DFT results

Ca3MgZn (Cmcm, orthorhombic) by DFT (r2SCAN) → calcium 3d density of states at the Fermi energy per eV per calcium atom 0.80, zinc 3d density of states at the Fermi energy per eV per zinc atom 0.004
SrZn2 (Imma, orthorhombic) by DFT (r2SCAN) → strontium 4d density of states at the Fermi energy per eV per strontium atom 0.73, zinc 3d density of states at the Fermi energy per eV per zinc atom 0.005
Ba3Au4Ga2 (C2/m) by DFT (r2SCAN) → barium 5d density of states at the Fermi energy per eV per barium atom 0.58, gold 5d density of states at the Fermi energy per eV per gold atom 0.074, gallium 4s density of states at the Fermi energy per eV per gallium atom 0.054, gallium 4p density of states at the Fermi energy per eV per gallium atom 1.16
MoGa5 (R-3c) by DFT (r2SCAN) → molybdenum 4d density of states at the Fermi energy per eV per molybdenum atom 0.49, gallium 4s density of states at the Fermi energy per eV per gallium atom 0.053, gallium 4p density of states at the Fermi energy per eV per gallium atom 0.099